With SevenNet-0 (machine-learned potential), we obtain for In3Cu5O4 [P2, monoclinic] an atomic volume of 16.2 A^3/atom. With revPBE, we obtain for the (11-20) surface of TaNbMo3 [R3m, rhombohedral] (6.8 Å thin film) an electronic DOS in a window of about ±0.2 eV centered on the Fermi energy of 1.099 states/eV per atom. Calculations on the point defect V_Ba (q = 0) in Ba2SrTi3O9 [Pm, monoclinic] (supercell size: 30 atoms) with HSE06 hybrid DFT yield a calculated largest energy gap near the Fermi level of 2.732 eV, a calculated E_LUMO − E_HOMO of 0.000 eV and a maximum spin magnetic moment on a single atom of 0.416 μB. With DFT (PBEsol), we obtain for the (11-20) surface of HfNb2 [P-3m1, trigonal] (4.7 Å thin film) an average nearest-neighbor distance ⟨dNN⟩ of 2.679 Å, a slab thickness between the outermost nuclei of 2.509 Å and a min. internuclear distance of 2.616 Å. Calculations on a (001)-oriented slab of lanthanum bismuthide (LaBi) (~10 Å thick, outermost La replaced by Y) with HSE06 hybrid DFT yield a calculated electronic band gap of 0.00 eV. With DFT (PBEsol), we obtain for a (001)-oriented slab of zinc metastannate (ZnSnO3) (~12 Å thick, outermost O replaced by Se) a work function Φ of 4.71 eV. With PET-OMat-S (machine-learned potential), we obtain for a neutral In vacancy (site 3 of 3) in In3Al5Sb8 [Pm] (32-atom cell, from the pure elements) a formation energy of 2.05 eV. Calculations on Be2Zn2Se3Te [Pmm2] with SevenNet-l3i5 (machine-learned potential) yield a Hill-averaged shear modulus GH of 28.61 GPa, an isotropic Young's modulus in the Voigt–Reuss–Hill (VRH) scheme of 73.98 GPa, an ω_max(Γ) of the simulation cell of 495.9 cm^-1, a Poisson's ratio (Voigt–Reuss–Hill average) of 0.293, a longitudinal sound velocity vl (polycrystalline) of 4.485 km/s and a shear sound speed (polycrystalline) of 2.428 km/s. Calculations on CaMg3Se4 [Pm-3m] with r2SCAN meta-GGA yield a directionally averaged hole effective mass (harmonic mean) of 0.386 m_e, a Hill-averaged shear modulus GH of 42.38 GPa, an isotropic Young's modulus in the Voigt–Reuss–Hill (VRH) scheme of 103.5 GPa, a mixing energy relative to MgSe and CaSe in the Fm-3m structure of 58.29 meV/atom, a Poisson's ratio (Voigt–Reuss–Hill average) of 0.221 and a longitudinal sound velocity vl (polycrystalline) of 5.413 km/s. Calculations on the (010) surface of ordered W0.75Mo0.25 [P21/m, monoclinic] (4.4 Å thin film) with DFT (PBEsol) yield a work function Φ of 4.62 eV. Experiment gives bulk AlAs (F-43m) a band gap of 2.16 eV (approximate). With PBE+D3, we obtain for the (110) surface of zinc blende aluminum arsenide (14.1 Å thin film) a calculated electronic band gap of 0.84 eV. With DFT (PBE), we obtain for the (100) surface of HfPtGe2 [Pmn21] (3.9 Å film) a VBM depth below vacuum of 4.15 eV. Calculations on the point defect Sb_Si (site 1 of 4) in TiPt2PdSi4 [Pm, monoclinic] (6.25% Sb substitution) with r2SCAN meta-GGA yield an electronic DOS in a window of about ±0.4 eV centered on the Fermi energy of 0.467 states/eV per atom. With DFT (PBEsol), we obtain for a neutral Cr vacancy in AlB2-type CrB2 [P6/mmm] (24-atom cell) an electronic DOS in a window of about ±0.4 eV centered on the Fermi energy of 0.600 states/eV per atom, a spin polarization around the Fermi energy of 11.95 %, a net μ_spin per cell of 0.886 μB and a maximum spin magnetic moment on a single atom of 0.759 μB. Calculations on Pb2HfSnO6 [Amm2, orthorhombic] with B3LYP yield a calculated largest energy gap near the Fermi level of 3.965 eV and a calculated E_LUMO − E_HOMO of 3.965 eV. Calculations on the point defect Co_Al (q = 0) in full-Heusler Co2FeAl (32-atom supercell, referenced to the pure elements) with PET-OMat-S (machine-learned potential) yield a formation energy of 1.75 eV. With DFT (PBEsol), we obtain for La2Ni2In [P4/mbm, tetragonal] an atomic volume of 21.6 A^3/atom. Calculations on the (11-20) surface of KO3Cl phase II [R3m, rhombohedral] (11.4 Å thin film) with DFT (PBE) (remark: doubtful: it includes the strain energy of another functional's geometry) yield an E_surf of 0.09 J/m2. Calculations on ordered Sr1.5Ca1.5AuHg [Amm2, orthorhombic] with PET-OMAD-S (machine-learned potential) yield an atomic volume of 30.3 A^3/atom. Calculations on Ta3Mo3N4 [P4mm, tetragonal] with DFT (PBEsol) yield a unit-cell parameter a of 3.018 Å and a lattice parameter c of 12.49 Å. With MACE-MPA-0+D3(BJ) (machine-learned potential), we obtain for the point defect Br_S in ordered W0.5Mo0.5SSe [P-6m2, hexagonal] (site fraction 1/8) a substitution energy of 0.90 eV. Calculations on a sheet of GeSb2Se4 [R3m] (1 layer) with HSE06 hybrid DFT yield a calculated electronic band gap of 0.29 eV. Calculations on ordered Bi2Se1.5STe0.5 [Cm, monoclinic] with PBE+D3(BJ) yield an atomic volume of 28.2 A^3/atom. Calculations on a sheet of BiSb3Se3Te3 [Cm] (2 layers) with PBE+D3(BJ) yield a cleaving energy of 0.42 J/m2.